| compound | case | functional | remark | result |
|---|---|---|---|---|
| polar orthorhombic (Pca21) HfO2 with Er on 6.25% of the cation sites and compensating vacancies on 1.56% of the O sites | (111) film at 0% biaxial strain, one quasi-random Hf30Er2O63 cell | HSE06 on r2SCAN+rVV10 geometries | not checked against measurements; 4f levels left out | theoretical band gap (counting any defect levels) 4.93 eV |
| P21/c monoclinic ZrO2 with 3.12% La and 3.12% Y cation-site substitution and 1.56% compensating O-site vacancies | stress-free, Zr30LaYO63 SQS supercell, one configuration | r²SCAN | not checked against measurements | mean optical permittivity 4.79 |